formula	system	method	remark	result
aqueous dissociation step [Ag(C2O4)(H2O)2]⁻ = [Ag(C2O4)(OH)]²⁻ + H2O + H⁺	ligand, in any protonation state: oxalate	PBE0-D3(BJ)/SMD//B3LYP-D4 with no outer waters and a literature proton hydration energy	the same calculation in ωB97M-V/SMD missed its lab check; the method's mean absolute error on like measurements is 4.1 log units	pKa (25 °C) 12.3
the aqueous equilibrium [Ba(HO2)(H2O)8]⁺ ⇌ [Ba(HO2)(OH)(H2O)5] + 2 H2O + H⁺	ligand, in any protonation state: peroxide	PBE0-D3(BJ)/SMD//B3LYP-D4 with 12 explicit outer waters	the same calculation in ωB97M-V/SMD missed its lab check; the method's mean absolute error on like measurements is 2.2 log units; a species may have a lower form	pKa (25 °C) 12.4
Hg(C2HO4)(H2O)5+ = Hg(C2O4)(H2O)3 + 2 H2O + H+ (aqueous)	ligand, in any protonation state: oxalate	r2SCAN-D4/SMD//B3LYP-D4 with no outer waters and a literature proton hydration energy	the same calculation in ωB97M-V/SMD missed its lab check; the method's mean absolute error on like measurements is 4.0 log units	pKa (25 °C) -0.4
reaction [TiO(H3SiO4)2(H2O)2] + H2O ⇌ [Ti(H3SiO4)2(OH)3(H2O)]⁻ + H⁺ in aqueous solution	ligand, in any protonation state: silicate	ωB97M-V/SMD//B3LYP-D4 with 12 explicit outer waters	this method missed its lab check; the method's mean absolute error on like measurements is 1.6 log units	pKa (25 °C) 8.2; standard reaction free energy ΔG° at 25 °C 46.8 kJ mol⁻¹
acid dissociation [Sn(C2H4O2)(OH)(H2O)2]⁺(aq) ⇌ [Sn(C2H3O2)(OH)(H2O)](aq) + H2O + H⁺(aq)	ligand, in any protonation state: acetate	r2SCAN-D4/SMD//B3LYP-D4 with no outer waters and a literature proton hydration energy	the same calculation in ωB97M-V/SMD missed its lab check; the method's mean absolute error on like measurements is 4.0 log units	pKa (25 °C) 0.4
acid dissociation [Cd(C3H2O4)(H2O)6] ⇌ [Cd(C3H2O4)(OH)(H2O)4]⁻ + H2O + H⁺ in aqueous solution	ligand, in any protonation state: malonate	PBE0-D3(BJ)/SMD//B3LYP-D4 with 12 explicit outer waters	the same calculation in ωB97M-V/SMD missed its lab check; the method's mean absolute error on like measurements is 2.2 log units	pKa (25 °C) 5.8
H⁺ dissociation from aqueous [Te(HPO4)(OH)5]⁻ to form [Te(PO4)(OH)5]²⁻	ligand, in any protonation state: phosphate	ωB97M-V/SMD//B3LYP-D4 with 12 explicit outer waters plus a DLPNO-CCSD(T) correction found without them	the same calculation in ωB97M-V/SMD missed its lab check; the method's mean absolute error on like measurements is 1.9 log units	pKa (25 °C) 3.5
loss of H⁺ from [Pt(C2H3N3)(H2O)3]²⁺ to form [Pt(C2H3N3)(OH)(H2O)2]⁺ in aqueous solution	ligand, in any protonation state: 1,2,4-triazole	ωB97M-V/SMD//B3LYP-D4 with 12 explicit outer waters	this method missed its lab check; the method's mean absolute error on like measurements is 1.6 log units	pKa (25 °C) 2.6; standard reaction free energy ΔG° at 25 °C 14.9 kJ mol⁻¹